HSE06 run on IrCuS2 (P2_1/m, monoclinic), (110) surface, 12.2 Å thick finished: electron affinity χ = 4.17 eV
PBEsol run on InCd2CuS4 (I-42m, tetragonal), (100) surface, 14.1 Å thick finished: electron affinity χ = 4.25 eV
HSE12 run on LaTl5Te4 (C2/m), (100) surface, 9.9 Å film finished: electron affinity χ = 2.36 eV
HISS run on LiCl2 (P-1), (100) surface, 7.0 Å film finished: electron affinity χ = 3.58 eV